formula; symmetry; case; observed; functional; remark; result
SrY2S4; P2/m, No. 10; -; -; PET-OMAD-S (machine-learned potential); -; formation energy -2.17 eV per atom
MnIr2Si; Fm-3m, No. 225; -; -; SevenNet-0 (machine-learned potential); -; lowest optical phonon at the zone centre (negative if imaginary) 57.49 cm⁻¹
Rb2SI4; I4/mmm, No. 139; -; -; HSEsol; -; calculated band gap 2.39 eV
Cu2GeO3; Cc, No. 9; -; -; DFT-HSE06; -; calculated band gap 1.51 eV
MoRh; Pmma, No. 51; -; -; SOGGA; -; formation energy -0.21 eV per atom
YAl2BN4; P2/m; -; -; SCAN; -; electron effective mass 0.44 electron masses
Sn6Se5Te; P-3m1, No. 164; -; -; revTPSS; doubtful: it includes the strain energy of another functional's geometry; formation energy -0.46 eV per atom
V4Cd5O12; C2/c, No. 15; -; -; DFT-HSE06; -; largest spin moment on one atom 1.669 μB
UPtGa5; P4/mmm, No. 123; -; -; HSEsol; -; spin polarisation near the Fermi level -5.30 %
Ni5Al6; Immm, No. 71; -; -; DFT-r2SCAN; -; elastic Debye temperature 551.6 K
NaMg5; P6/mmm, No. 191; -; -; BLYP; -; lowest optical phonon at the zone centre (negative if imaginary) 38.87 cm⁻¹
CuGaTe2; Pm; +1.6% biaxial strain in the (001) plane; unstrained CuGaTe2 (chalcopyrite, I-42d): band gap 1.23 eV; HSE06+D3(BJ); -; calculated smallest direct gap 0.871 eV
C8H9NOS; P-1, No. 2; at 3 GPa; -; r2SCAN+rVV10; -; calculated band gap 3.59 eV
Ti2FeCu; P4/mmm, No. 123; -; -; HISS; -; "density of states within about 0.2 eV of the Fermi level 0.574 states/eV per atom; mean Fermi velocity 2.891 10⁵ m/s"
SrBiFeNbO6; R3, No. 146; (0001) plane strained biaxially by -0.75%; -; DFT-r2SCAN; -; "lattice constant a 5.728 Å; lattice constant c 13.79 Å; density 6.883 g/cm³; mean distance to the nearest neighbour 2.058 Å; shortest distance from O to its first shell of neighbours 1.899 Å; longest distance from O to its first shell of neighbours 2.179 Å"
MoMnSe4; C2/m; -; -; DFT (LDA); -; magnetic moment 0.35 μB per atom
InAl2As3; Imm2, No. 44; -; -; SevenNet-0+D3(BJ) (machine-learned potential); -; bulk modulus 63 GPa
N2O; Pnma, No. 62; -; -; GAM; -; calculated band gap 5.96 eV
KNaBeGeBr6; R3; -; -; DFT-HSE06; -; volume 34.7 Å³ per atom
W2Si3C5; Imm2; +1.5% uniaxial strain along [010]; -; DFT-r2SCAN; -; "longest distance from C to its first shell of neighbours 2.196 Å; mean transverse strain -0.445 %"
CoNiPt2; Pmmm, No. 47; ordering with Pmmm symmetry, 50% of pairs unlike; -; PET-OMat-S (machine-learned potential); -; volume 13.4 Å³ per atom
NiTa2Cl12; P-1, No. 2; -; -; r2SCAN+rVV10; -; volume 23.4 Å³ per atom
TiVFeCo; F-43m, No. 216; -; -; DFT-r2SCAN; -; "lattice constant a 5.868 Å; density 7.021 g/cm³; mean distance to the nearest neighbour 2.541 Å; shortest distance from V to its first shell of neighbours 2.541 Å; longest distance from V to its first shell of neighbours 2.541 Å"
Co2ZrSi2; I4/mmm, No. 139; (100) biaxial strain, ε_∥ = +3%, ε_⊥ = 0; -; v2-sregTM; -; density of states within about 0.2 eV of the Fermi level 0.513 states/eV per atom
C6H2B2Cl2O4; P-1, No. 2; at 4 GPa; -; TASK; doubtful; hole mass (harmonic mean over directions) 1.345 m_e
OsRuRh8; P2/m, No. 10; (100) plane strained biaxially by -2%; -; DFT-HSE06; doubtful: the average over energy may be far from the value at the Fermi level itself, and can even change the other way; density of states within about 0.2 eV of the Fermi level 0.816 states/eV per atom
C16H10HgN4O2; P-1; -; -; HSE06+D3; -; calculated band gap 2.92 eV
BaCuSO; Pmmm, No. 47; uniaxial strain ε = +1.5% along [001]; -; DFT-PBEsol; -; volume 19.7 Å³ per atom
Mg4BC; P-3m1; P-3m1 order with 0% unlike pairs; -; HSE12s; doubtful: it includes the strain energy of another functional's geometry; energy relative to the P3m1 order 223.1 meV/atom
Bi5SiS4; I4/m; -; -; DFT-r2SCAN; -; density of states within about 0.2 eV of the Fermi level 0.506 states/eV per atom
TiMoRu2; P4/mmm; +1.6% biaxial strain in the (100) plane; -; DFT-r2SCAN; -; calculated band gap 0.00 eV
ordered Ba0.5Sr0.5Co2P4; P4/mmm, No. 123; (001) plane strained biaxially by +1%; -; DFT-r2SCAN; -; calculated band gap 0.00 eV